First-principles data

monoclinic HfTaSn2S8 (hafnium tantalum tin sulfide) (space group #12), Bi at the Sn position (Bi_Sn), 1 out of 4 by HSE06+D3(BJ) -> electronic DOS in a window of about ±0.4 eV centered on the Fermi energy 0.231 states/eV per atom
Ba2Au4Ga3Sn (space group C222) by OFR2 -> electronic DOS in a window of about ±0.4 eV centered on the Fermi energy 0.480 states/eV per atom
trigonal Fe-Zn-Al compound FeZn2Al6 (space group #157), Cd at the Zn position (Cd_Zn), 1 out of 12 by HSEsol -> electronic DOS in a window of about ±0.4 eV centered on the Fermi energy 0.298 states/eV per atom
Ca5Cu2In (space group Fmmm), Ga substituting for In, 1 in 4 by GAM -> electronic DOS in a window of about ±0.4 eV centered on the Fermi energy 0.717 states/eV per atom
tetragonal Mg-La-Sn compound MgLa2Sn9 (space group #123), neutral Sn vacancy defect (v_Sn) (site 3 of 4), 24-atom simulation cell by r²SCAN -> electronic DOS in a window of about ±0.4 eV centered on the Fermi energy 0.522 states/eV per atom
tetragonal Cu3BiS4 (copper bismuth sulfide) (space group #121) by r²SCAN+SOC -> electronic DOS in a window of about ±0.4 eV centered on the Fermi energy 0.580 states/eV per atom
orthorhombic Zr3AlS (zirconium aluminum sulfide) (space group #63) by HSE06 -> electronic DOS in a window of about ±0.4 eV centered on the Fermi energy 0.519 states/eV per atom
Ti3Cu3O (space group Fd-3m), Ag substituting for Cu (6-fold site), 1 in 12 by r²SCAN+rVV10 -> electronic DOS in a window of about ±0.4 eV centered on the Fermi energy 0.841 states/eV per atom
hexagonal Mg-Ga compound Mg2Ga (space group #190) by WC (remark: doubtful) -> electronic DOS in a window of about ±0.4 eV centered on the Fermi energy 0.332 states/eV per atom
tetragonal NbSiSb (space group #129) by HSE12 -> electronic DOS in a window of about ±0.4 eV centered on the Fermi energy 0.140 states/eV per atom
tetragonal Ti-Ag-In compound Ti12AgIn3 (space group #123) by mBEEF -> electronic DOS in a window of about ±0.4 eV centered on the Fermi energy 1.263 states/eV per atom
V2TiMoS8 (space group Pmm2) by LDA -> electronic DOS in a window of about ±0.4 eV centered on the Fermi energy 0.572 states/eV per atom, near-EF spin polarization 6.73 %, maximum spin magnetic moment on a single atom 0.634 μB